DFT results

With r2SCAN meta-GGA, we obtain for rhombohedral GeNb2O6 in R3, No. 146 a mean Bader charge (Ge) of 1.38 e, a mean Bader charge (Nb) of 2.87 e and a mean Bader charge (O) of -1.19 e.

With r²SCAN+U, we obtain for orthorhombic Ti2VO6 in Pnnm, No. 58 a field gradient Vzz (Ti) of -2.52 ×10²¹ V/m², a field gradient's asymmetry (Ti) of 0.05, a quadrupole coupling size (Ti) of 15.1 MHz, a highest NQR line (Ti) of 3.23 MHz, a field gradient Vzz (V) of -1.60 ×10²¹ V/m² and a field gradient's asymmetry (V) of 0.22.